Crystal & Space group & Theory & Curie Weiss temperature [K] & Magnon bandwidth [meV] & Fastest magnon speed [km/s] & Slowest magnon speed [km/s] \\
\hline
KCr3Se3 & P63/m & r2SCAN & -1480 & 232 & 75 & 11 \\